Relaxed structures from a DFT study of SiMe4 adsorbed on Ge(100)-(2×1), with one OH and one H on each dimer, and every OH on the same side of the row

They can include metastable forms and reference structures, such as a clean host or a free molecule. Learned potentials proposed many of the starting structures, and made any amorphous part.

A slab (C4Ge56H36O4Si), relaxed in r2SCAN+rVV10 with the first 32 atoms held:
101
Lattice="11.3135 0 0 0 11.3135 0 0 0 32" pbc="T T F"
H 3.679 0.85 5.012
H 9.329 0.845 5
H 4.81 1.982 5.005
H 10.466 1.981 5.005
H 0.845 3.673 5
H 6.507 3.678 5.011
H 1.98 4.81 5.005
H 7.639 4.811 5.005
H 3.673 6.502 5
H 9.335 6.507 5.012
H 4.809 7.638 5.005
H 10.467 7.639 5.005
H 0.85 9.335 5.012
H 6.502 9.33 5
H 1.982 10.467 5.005
H 7.637 10.466 5.005
Ge 2.828 0 5.94
Ge 8.485 0 5.94
Ge 0 2.828 5.94
Ge 5.657 2.828 5.94
Ge 2.828 5.657 5.94
Ge 8.485 5.657 5.94
Ge 0 8.485 5.94
Ge 5.657 8.485 5.94
Ge 1.414 1.414 7.354
Ge 7.071 1.414 7.354
Ge 4.243 4.243 7.354
Ge 9.899 4.243 7.354
Ge 1.414 7.071 7.354
Ge 7.071 7.071 7.354
Ge 4.243 9.899 7.354
Ge 9.899 9.899 7.354
Ge 11.291 0.02 8.759
Ge 8.5 2.806 8.76
Ge 2.811 2.851 8.76
Ge 0.025 5.641 8.761
Ge 5.634 5.676 8.761
Ge 2.844 8.461 8.761
Ge 8.464 8.509 8.759
Ge 5.679 11.298 8.761
Ge 4.252 1.425 10.096
Ge 7.064 4.238 10.094
Ge 9.908 7.084 10.088
Ge 1.407 9.895 10.091
Ge 9.895 1.41 10.248
Ge 1.423 4.248 10.249
Ge 7.07 9.9 10.25
Ge 4.235 7.063 10.251
Ge 8.505 5.647 11.431
Ge 2.847 11.297 11.436
Ge 5.653 2.839 11.491
Ge 11.312 8.491 11.483
Ge 0.004 2.829 11.684
Ge 2.83 5.656 11.729
Ge 5.65 8.481 11.693
Ge 8.482 11.311 11.714
Ge 1.495 1.332 12.954
Ge 7 1.482 13.021
Ge 9.843 4.318 12.986
Ge 7.152 6.989 12.956
Ge 1.339 7.147 13.029
Ge 9.957 9.831 13.044
Ge 4.168 9.962 13.004
Ge 4.311 4.178 13.069
Ge 0.552 10.804 14.244
Ge 5.136 0.501 14.265
Ge 3.343 2.265 14.258
Ge 8.006 3.336 14.253
Ge 6.25 5.132 14.254
Ge 10.794 6.164 14.277
Ge 9 7.927 14.254
Ge 2.314 9.006 14.284
H 5.493 0.109 15.706
H 8.424 2.997 15.688
H 11.149 5.779 15.722
H 2.692 8.653 15.731
O 0.242 0.167 15.887
O 2.857 2.713 15.928
O 6.003 5.801 15.91
O 8.502 8.41 15.912
H 2.157 2.126 16.242
H 7.819 7.809 16.238
H 10.809 11.058 16.327
H 7.969 0.269 16.397
H 5.707 5.118 16.525
H 5.82 2.535 16.76
H 9.189 1.226 17.251
C 8.364 0.521 17.385
H 7.001 3.554 17.61
C 6.258 2.762 17.737
H 8.764 10.912 17.818
H 5.221 10.952 17.945
H 5.455 3.142 18.374
Si 7.047 1.241 18.514
C 5.729 11.271 18.857
H 6.163 10.382 19.322
H 4.97 0.35 19.538
H 8.624 2.504 19.965
C 7.849 1.751 20.127
H 8.316 0.898 20.624
H 7.115 2.175 20.817

A slab (C4Ge56H36O4Si), relaxed in r2SCAN+rVV10 with the first 32 atoms held:
101
Lattice="11.3135 0 0 0 11.3135 0 0 0 32" pbc="T T F"
H 3.679 0.85 5.012
H 9.329 0.845 5
H 4.81 1.982 5.005
H 10.466 1.981 5.005
H 0.845 3.673 5
H 6.507 3.678 5.011
H 1.98 4.81 5.005
H 7.639 4.811 5.005
H 3.673 6.502 5
H 9.335 6.507 5.012
H 4.809 7.638 5.005
H 10.467 7.639 5.005
H 0.85 9.335 5.012
H 6.502 9.33 5
H 1.982 10.467 5.005
H 7.637 10.466 5.005
Ge 2.828 0 5.94
Ge 8.485 0 5.94
Ge 0 2.828 5.94
Ge 5.657 2.828 5.94
Ge 2.828 5.657 5.94
Ge 8.485 5.657 5.94
Ge 0 8.485 5.94
Ge 5.657 8.485 5.94
Ge 1.414 1.414 7.354
Ge 7.071 1.414 7.354
Ge 4.243 4.243 7.354
Ge 9.899 4.243 7.354
Ge 1.414 7.071 7.354
Ge 7.071 7.071 7.354
Ge 4.243 9.899 7.354
Ge 9.899 9.899 7.354
Ge 11.29 0.02 8.759
Ge 8.501 2.805 8.761
Ge 2.811 2.85 8.76
Ge 0.025 5.641 8.761
Ge 5.635 5.676 8.761
Ge 2.844 8.461 8.761
Ge 8.465 8.508 8.759
Ge 5.681 11.297 8.761
Ge 4.255 1.425 10.094
Ge 7.064 4.237 10.094
Ge 9.909 7.085 10.09
Ge 1.406 9.894 10.091
Ge 9.895 1.41 10.249
Ge 1.423 4.247 10.248
Ge 4.235 7.062 10.25
Ge 7.073 9.901 10.25
Ge 8.507 5.645 11.431
Ge 2.849 11.296 11.432
Ge 5.655 2.837 11.49
Ge 11.312 8.492 11.486
Ge 0.005 2.829 11.685
Ge 2.829 5.654 11.727
Ge 5.652 8.48 11.689
Ge 8.485 11.311 11.717
Ge 1.498 1.329 12.95
Ge 7.002 1.482 13.023
Ge 9.844 4.318 12.989
Ge 7.153 6.988 12.955
Ge 1.341 7.147 13.028
Ge 4.171 9.961 12.998
Ge 4.311 4.176 13.064
Ge 9.96 9.832 13.052
Ge 0.562 10.801 14.247
Ge 5.138 0.498 14.261
Ge 3.346 2.263 14.255
Ge 8.004 3.34 14.255
Ge 6.246 5.132 14.251
Ge 10.796 6.165 14.279
Ge 8.998 7.926 14.256
Ge 2.321 9.004 14.28
H 5.486 0.093 15.7
H 8.418 3.008 15.693
H 11.152 5.78 15.723
H 2.7 8.653 15.727
O 0.291 0.159 15.897
O 2.866 2.716 15.926
O 5.997 5.805 15.907
O 8.487 8.399 15.914
H 8.024 0.253 16.25
H 2.168 2.128 16.243
H 7.802 7.796 16.23
H 10.801 11.132 16.31
H 5.646 5.14 16.512
H 5.769 2.406 16.788
H 9.239 1.194 17.13
C 8.432 0.465 17.242
H 6.954 3.441 17.61
H 8.855 10.844 17.624
C 6.251 2.615 17.747
H 5.344 10.753 17.933
Si 7.135 1.106 18.442
H 5.468 2.945 18.436
C 5.894 11.071 18.822
H 6.396 10.191 19.231
H 5.163 0.096 19.559
H 8.737 2.395 19.839
C 8 1.611 20.024
H 8.523 0.764 20.475
H 7.29 1.991 20.762

A slab (C4Ge56H36O4Si), relaxed in r2SCAN+rVV10 with the first 32 atoms held:
101
Lattice="11.3135 0 0 0 11.3135 0 0 0 32" pbc="T T F"
H 3.679 0.85 5.012
H 9.329 0.845 5
H 4.81 1.982 5.005
H 10.466 1.981 5.005
H 0.845 3.673 5
H 6.507 3.678 5.011
H 1.98 4.81 5.005
H 7.639 4.811 5.005
H 3.673 6.502 5
H 9.335 6.507 5.012
H 4.809 7.638 5.005
H 10.467 7.639 5.005
H 0.85 9.335 5.012
H 6.502 9.33 5
H 1.982 10.467 5.005
H 7.637 10.466 5.005
Ge 2.828 0 5.94
Ge 8.485 0 5.94
Ge 0 2.828 5.94
Ge 5.657 2.828 5.94
Ge 2.828 5.657 5.94
Ge 8.485 5.657 5.94
Ge 0 8.485 5.94
Ge 5.657 8.485 5.94
Ge 1.414 1.414 7.354
Ge 7.071 1.414 7.354
Ge 4.243 4.243 7.354
Ge 9.899 4.243 7.354
Ge 1.414 7.071 7.354
Ge 7.071 7.071 7.354
Ge 4.243 9.899 7.354
Ge 9.899 9.899 7.354
Ge 11.296 0.022 8.761
Ge 2.806 2.848 8.76
Ge 8.51 2.812 8.76
Ge 0.016 5.632 8.761
Ge 5.636 5.681 8.759
Ge 2.851 8.47 8.761
Ge 8.462 8.505 8.759
Ge 5.672 11.29 8.761
Ge 4.235 1.409 10.094
Ge 7.081 4.256 10.088
Ge 9.891 7.066 10.091
Ge 1.424 9.911 10.096
Ge 9.909 1.42 10.249
Ge 4.243 7.072 10.249
Ge 7.066 9.895 10.248
Ge 1.407 4.234 10.25
Ge 5.677 2.818 11.43
Ge 0.018 8.468 11.434
Ge 2.825 0.01 11.492
Ge 8.483 5.663 11.484
Ge 8.489 0 11.684
Ge 0.002 2.827 11.73
Ge 2.822 5.652 11.691
Ge 5.654 8.483 11.715
Ge 7.015 1.489 12.986
Ge 4.324 4.161 12.954
Ge 9.824 4.319 13.029
Ge 7.129 7.003 13.046
Ge 1.34 7.133 13.002
Ge 9.982 9.818 12.953
Ge 4.173 9.967 13.022
Ge 1.483 1.35 13.071
Ge 9.039 7.976 14.244
Ge 5.179 0.508 14.254
Ge 3.423 2.305 14.254
Ge 7.966 3.335 14.277
Ge 6.171 5.098 14.254
Ge 10.8 6.178 14.283
Ge 2.309 8.984 14.262
Ge 0.516 10.748 14.258
H 5.598 0.172 15.69
H 8.321 2.951 15.722
H 11.178 5.827 15.731
H 2.663 8.588 15.702
O 3.18 2.981 15.909
O 5.67 5.576 15.913
O 8.733 8.657 15.885
O 0.029 11.19 15.931
H 4.986 4.974 16.235
H 10.639 10.605 16.238
H 7.993 8.228 16.332
H 5.116 8.747 16.367
H 2.883 2.301 16.527
H 2.973 11.02 16.726
H 6.334 9.698 17.23
C 5.506 8.995 17.358
H 4.145 0.72 17.594
C 3.402 11.24 17.708
H 5.9 8.07 17.789
H 2.358 8.114 17.918
H 2.591 0.301 18.34
Si 4.187 9.716 18.483
C 2.867 8.436 18.829
H 3.298 7.547 19.297
H 2.107 8.833 19.507
H 5.766 10.976 19.933
C 4.99 10.225 20.096
H 5.455 9.371 20.593
H 4.258 10.65 20.787

A slab (C4Ge56H36O4Si), relaxed in r2SCAN+rVV10 with the first 32 atoms held:
101
Lattice="11.3135 0 0 0 11.3135 0 0 0 32" pbc="T T F"
H 3.679 0.85 5.012
H 9.329 0.845 5
H 4.81 1.982 5.005
H 10.466 1.981 5.005
H 0.845 3.673 5
H 6.507 3.678 5.011
H 1.98 4.81 5.005
H 7.639 4.811 5.005
H 3.673 6.502 5
H 9.335 6.507 5.012
H 4.809 7.638 5.005
H 10.467 7.639 5.005
H 0.85 9.335 5.012
H 6.502 9.33 5
H 1.982 10.467 5.005
H 7.637 10.466 5.005
Ge 2.828 0 5.94
Ge 8.485 0 5.94
Ge 0 2.828 5.94
Ge 5.657 2.828 5.94
Ge 2.828 5.657 5.94
Ge 8.485 5.657 5.94
Ge 0 8.485 5.94
Ge 5.657 8.485 5.94
Ge 1.414 1.414 7.354
Ge 7.071 1.414 7.354
Ge 4.243 4.243 7.354
Ge 9.899 4.243 7.354
Ge 1.414 7.071 7.354
Ge 7.071 7.071 7.354
Ge 4.243 9.899 7.354
Ge 9.899 9.899 7.354
Ge 11.296 0.022 8.761
Ge 2.806 2.846 8.76
Ge 8.512 2.817 8.759
Ge 0.009 5.633 8.761
Ge 5.637 5.683 8.761
Ge 2.856 8.473 8.759
Ge 8.461 8.504 8.762
Ge 5.671 11.283 8.759
Ge 4.231 1.397 10.09
Ge 7.088 4.263 10.09
Ge 9.883 7.061 10.098
Ge 1.432 9.914 10.093
Ge 9.903 1.419 10.246
Ge 1.404 4.236 10.244
Ge 4.253 7.085 10.251
Ge 7.057 9.886 10.254
Ge 5.692 2.798 11.405
Ge 0.032 8.46 11.418
Ge 2.823 0.01 11.507
Ge 8.464 5.68 11.513
Ge 11.309 2.828 11.721
Ge 2.825 5.663 11.67
Ge 8.479 11.31 11.677
Ge 5.655 8.484 11.75
Ge 4.336 4.159 12.887
Ge 9.991 9.816 12.912
Ge 7.009 1.479 12.995
Ge 9.821 4.313 13.021
Ge 1.355 7.137 12.998
Ge 1.464 1.356 13.076
Ge 7.122 7.012 13.122
Ge 4.164 9.973 13.055
Ge 3.414 2.345 14.211
Ge 9.101 7.984 14.24
Ge 5.151 0.537 14.274
Ge 7.972 3.323 14.274
Ge 6.15 5.05 14.253
Ge 10.823 6.159 14.267
Ge 2.292 8.99 14.285
Ge 0.495 10.745 14.253
H 5.523 0.261 15.736
H 8.321 2.944 15.721
H 11.191 5.821 15.721
H 2.607 8.595 15.735
O 3.221 3.12 15.839
O 5.534 5.328 15.919
H 5.418 7.845 15.909
O 8.978 8.74 15.878
O 11.261 11.153 15.912
H 4.808 4.706 16.089
H 6.494 9.226 16.226
H 10.57 10.53 16.178
H 2.822 2.535 16.492
H 8.626 8.13 16.537
C 5.646 8.654 16.609
H 4.782 9.322 16.642
H 7.543 6.225 17.396
H 4.348 6.093 18.178
C 7.524 6.866 18.282
H 8.447 7.452 18.334
Si 5.982 7.946 18.31
C 4.512 6.929 18.86
H 3.602 7.534 18.873
H 7.542 6.204 19.151
H 7.094 9.986 19.196
C 6.262 9.354 19.515
H 5.376 9.989 19.593
H 4.657 6.524 19.864
H 6.492 8.985 20.517
